formula, symmetry, system, functional, density of states within about 0.4 eV of the Fermi level [states/eV per atom]
cubic LaYAl2, Fm-3m, "Pb-on-Al substitution, 1 in 16", DFT (LDA), 0.497